Calculated properties

At the r²SCAN+rVV10 level, a (001)-oriented surface of Te2O3F2 (P-1, #2) shows a surface energy of 0.30 J/m².

At the DFT (r2SCAN) level, a (041)-oriented surface of PtFe5 (Cmmm, #65) shows a surface energy of 2.45 J/m².

At the DFT (r2SCAN) level, a (111)-oriented surface of WBi2O6 (Aea2, #41) shows a surface energy of 0.66 J/m².

At the DFT (r2SCAN) level, the (11-1) surface of Pt3Ge (C2/m) shows a surface energy of 1.42 J/m².

At the DFT (r2SCAN) level, the (011) surface of NaMgBO3 (C2/c) shows a surface energy of 0.92 J/m².

At the DFT (r2SCAN) level, a (210)-oriented surface of AuSc2 (Pnma, #62) shows a surface energy of 1.46 J/m².

At the r²SCAN+rVV10 level, a (100)-oriented surface of Bi4TeS5 (Cm, #8) shows a surface energy of 0.15 J/m².

According to DFT (r2SCAN), the (101) surface of Cd5TeS4 (I-4m2) (remark: may be polar) has a surface energy of 0.46 J/m².